Simulation summary

marcasite-type FeSe₂ was studied in GGA-PBE, where its P-wave velocity equals 5.85 km s⁻¹, its v_T equals 3.61 km s⁻¹ and its Debye temperature equals 462 K. When it is measured, the Debye temperature is 366 K (calorimetric, near 0 K, from T^3 law).